Computed values

ZnO doped to 10^15.3 cm⁻³ with lithium, grown at 1200 °C in 10^0 bar of hydrogen with the anion chemical potential a fraction 0.85 of the way from the anion-poor to the anion-rich limit, and subsequently annealed at 950 °C by HSE (33% exact exchange) defect energies in mass-action equations (remark: hydrogen from H2 or its compound with the anion, whichever gives it the lower chemical potential) → Fermi energy at room temperature 0.456 eV, log10 dopant solubility [cm^-3] 20.54, supersaturation Δμ -1.56 eV
GeO2 with 10^16 aluminum dopant atoms per cubic centimetre, synthesized at 950 °C with the anion share set to 1 by r²SCAN → Fermi energy at room temperature 0.217 eV, acceptor level measured from the valence-band edge 0.112 eV, supersaturation Δμ -2.00 eV
cubic GaN, doped with 10^15.8 cm⁻³ Mg, grown at 900 °C with anion share 0.8 and 10^−1 bar of hydrogen, annealed at 800 °C by r²SCAN (remark: hydrogen from H2 or its compound with the anion, whichever gives it the lower chemical potential) → Fermi energy at room temperature 0.250 eV, acceptor level measured from the valence-band edge 0.127 eV